According to r2SCAN, RaIn2O4 (P21/m) has an effective mass of electrons of 0.29 m_e.

At the r2SCAN level, Rb4ZnH6 (Cm) shows an effective mass of electrons of 1.40 m_e.

At the r2SCAN level, Na3LiZn2H8 (P-3m1) shows an effective mass of electrons of 0.57 m_e.

At the r²SCAN+rVV10 level, BaSr2MgSe4 (Cmcm) shows an effective mass of electrons of 0.45 m_e.

At the r²SCAN+rVV10 level, ordered CuAlTe1.5Se0.5 (C2) shows an effective mass of electrons of 0.20 m_e.

At the r2SCAN level, TlZnGaO4 (R3m) shows an effective mass of electrons of 0.19 m_e.

According to r²SCAN+U, CuNiFeF6 (P42nm) has an effective mass of electrons of 6.70 m_e.

At the r²SCAN+rVV10 level, C8H18N2O4 (C2/m) shows an effective mass of electrons of 2.50 m_e.

According to r2SCAN, Na3AsF6 (P21/c) has an effective mass of electrons of 1.80 m_e.

At the r2SCAN level, Na2Pb3ZrS6 (C2/m) shows an effective mass of electrons of 1.10 m_e.

At the r2SCAN level, ordered In0.5Al0.5N (Pna21) shows an effective mass of electrons of 0.23 m_e.

At the r²SCAN+rVV10 level, ZrS2Cl2 (C2/m) shows an effective mass of electrons of 2.90 m_e.

According to r²SCAN+rVV10, KNa2Sn2Cl7 (Imm2) has an effective mass of electrons of 0.53 m_e.

At the r²SCAN+rVV10 level, Cs2SrCeSe4 (P2/m) shows an effective mass of electrons of 29.00 m_e.

According to r²SCAN+rVV10, BaAuScTe3 (P21/m) has an effective mass of electrons of 0.47 m_e.

According to r²SCAN+rVV10, MnTa2S6 (P-1) has an effective mass of electrons of 1.10 m_e.

According to r²SCAN+U, Li2AgCrF8 (Cmmm) has an effective mass of electrons of 25.00 m_e.

According to r2SCAN, Nd6N3S4Cl (Pnma) has an effective mass of electrons of 1.60 m_e.

According to r2SCAN, Na2CdTiF8 (Cmmm) has an effective mass of electrons of 30.00 m_e.

According to r²SCAN+rVV10, SrSn2O3 (Pcca) has an effective mass of electrons of 0.98 m_e.

At the r²SCAN+rVV10 level, NdY2In3Se6 (C2/m) shows an effective mass of electrons of 0.71 m_e.

At the r2SCAN level, RbUBS4 (P21/m) shows an effective mass of electrons of 4.40 m_e.

At the r²SCAN+rVV10 level, Pb4SeBr6 (Imm2) shows an effective mass of electrons of 0.38 m_e.

At the r²SCAN+rVV10 level, CdInSbTe (R3m) shows an effective mass of electrons of 0.05 m_e.